Calculated properties

r2SCAN+rVV10 run on free-standing (211) slab of antipolar orthorhombic (Pbca) HfO2 with 4 cation layers, indexed on a 10.0 × 5.2 × 5.0 Å cell, bare (remark: not checked against measurements) finished: surface energy (mean of both faces) = 1.64 J/m2, energy relative to the bulk monoclinic (P21/c) phase = 595.7 meV per cation, energy of the crystal that it was cut from relative to the bulk monoclinic (P21/c) phase = 24.0 meV per cation, magnitude of the difference between its faces' vacuum levels = 0.00 eV